Simulation summary

crystal; system; theory; remark; Frenkel-Kontorova shear soliton energy [eV/nm]; tensile DW energy (FK model) [eV/nm]; tensile domain wall thickness in the FK model [nm]
bilayer of WSSe (S-W-Se from the bottom) over WSSe (Se-W-S from the bottom) along the sliding path from AbA BcB to AbA CaC; at +2% biaxial strain, sites lettered from the bottom, anions in capitals; rev-vdW-DF2; "not checked against measurements; sensitive to the choice of valence shells"; 0.957; 1.512; 5.92